Calculated properties

compound, symmetry, case, method, remark, result
CuPN2, I-42d, -, TASK, -, calculated widest band gap in the vicinity of the Fermi level 2.347 eV; calculated energy gap between occupied and unoccupied states 2.347 eV
Al3PdCa3Ge2, P31m, -, HSE06 hybrid DFT, -, DOS within ~0.4 eV of EF 0.312 states/eV per atom
Ga5CrTi6, Immm, -, HSE06 hybrid DFT, -, calculated bandgap 0.00 eV
RhSrAs(11-20) slab, P63/mmc, t_film = 6.2 Å, r2SCAN+SOC, -, WF 3.14 eV
Cu6Ni5Rh, P2/m, "Fe-on-Ni substitution (next to 8 Cu and 4 Ni), substitution level 1/10", DFT-LDA, -, DOS within ~0.4 eV of EF 1.273 states/eV per atom; DOS spin polarization near EF -23.67 %; net μ_spin per cell 6.011 Bohr magnetons; largest atomic spin magnetic moment 2.920 Bohr magnetons
Bi2Ga(110) slab, I4/mmm, t_film = 13.2 Å, HSE06 hybrid DFT, -, WF 3.98 eV
LaPdGeN, P4/nmm, -, r2SCAN meta-GGA, -, cell volume per atom 17.6 Å^3/atom
PtIrZr4(101) slab, P4/mcc, t_film = 4.2 Å, DFT (PBEsol), -, WF 3.61 eV
In3SbTe2, C2/m, "Se substituting for Te, 1 in 10", DFT (PBEsol), -, cell length a 7.442 Å; b-axis length 12.89 Å; c-axis length 4.315 Å; average bond length at the dopant site (6 nearest neighbors) 2.960 Å; ΔV_atom/V_atom -1.094 %
In6P2As3Sb, P3m1, "neutral vacant In site (site 2 of 6), 36-atom simulation cell, with respect to the elemental phases", MACE-MPA-0 (machine-learned potential), -, formation energy E_f 1.58 eV
InPtBa2O6, Fm-3m, "C-on-O substitution, substitution level 1/24", HSE06 hybrid DFT, -, DOS within ~0.4 eV of EF 0.360 states/eV per atom
Bi2ScBa3O9, P-3m1, -, MS0, -, DOS within ~0.4 eV of EF 0.098 states/eV per atom
In6Zr, Fm-3m, "neutral vacant In site, supercell of 28 atoms, under indium-rich conditions", r2SCAN+rVV10, -, formation energy E_f 0.14 eV
Pt2B, -, "film, in (010) orientation,, ca. 8 Å thick, outermost platinum exchanged for palladium", DFT-LDA, doubtful, DOS within ~0.2 eV of EF 0.344 states/eV per atom
BaSr2S3, P-3m1, "neutral Ba vacancy, 24-atom cell, from the pure elements", r2SCAN+D4, doubtful: it includes the strain energy of another functional's geometry, formation energy E_f 8.07 eV
Al4Pt2Co, R-3m, -, PET-OMat-S (machine-learned potential), -, C44 74.87 GPa; νH 0.281; polycrystalline longitudinal sound velocity 5.345 km s⁻¹; transverse sound velocity vt of the polycrystalline aggregate 2.951 km s⁻¹; ΘD (elastic) 398.0 K
CsHg2TlTe3Se, P1, -, r2SCAN meta-GGA, -, optical transition energy (median) 3.754 eV; CsHg2TlTe4–CsHg2TlSe4 mixing energy (I222 endmembers as reference) 4.675 meV/atom
Ag3ZrSc4, P4/mmm, -, DFT-LDA, -, DOS within ~0.4 eV of EF 1.143 states/eV per atom
In2Y6CO, Fm-3m, "neutral interstitial In, 30-atom host supercell", r2SCAN meta-GGA, -, largest atomic shift in the host crystal 1.217 Å
Rb4FrH5, Immm, -, DFT (PBEsol), -, electron effective mass m* 0.51 m0
TaHf2Se6, C2/m, -, HSE06+D3(BJ), -, DOS within ~0.2 eV of EF 0.253 states/eV per atom
RbGaF3, P-1, -, HSEsol, doubtful, harmonic mean of the directional hole effective masses 4.755 m0
YPdBC, -, "(100) film, about 9 Å thick (on the ordered crystal's own axes)", r2SCAN meta-GGA, -, WF 3.61 eV
Ni4Pt(110) slab, I4/m, t_film = 4.0 Å, PBEsol+DMFT, -, largest paramagnetic-state d-shell local moment at long times 0.803 Bohr magnetons; maximum instantaneous local moment of a d shell 1.048 Bohr magnetons; m*/m_band 3.539
Sc4C2SSe(11-20) slab, P-6m2, t_film = 6.9 Å, HISS+SOC, doubtful: this k-mesh is coarse for a metal, ionisation energy 4.77 eV
VNb3O10, Pm, -, r2SCAN+rVV10, doubtful, harmonic mean of the directional hole effective masses 3.431 m0
LaCu10In, Pmmm, -, r2SCAN+rVV10, -, DOS within ~0.4 eV of EF 0.384 states/eV per atom
LaCa4Se5(100) slab, I4/mmm, t_film = 8.3 Å, HSE06 hybrid DFT, -, WF 2.34 eV
AlRu4Hf3, R-3m, -, OFR2, -, DOS within ~0.4 eV of EF 0.422 states/eV per atom
Pd8AuSn2, C2/m, "(110) surface, 7.8 Å film", HSEsol, -, DOS within ~0.2 eV of EF 0.318 states/eV per atom
FrPbSb, C2/m, "Bi substituting for Sb, 1 in 12", r2SCAN meta-GGA, -, DOS within ~0.4 eV of EF 0.182 states/eV per atom
CdPt2Ca2, -, "film, in (010) orientation,, thickness t ≈ 9 Å", r2SCAN meta-GGA, -, calculated bandgap 0.00 eV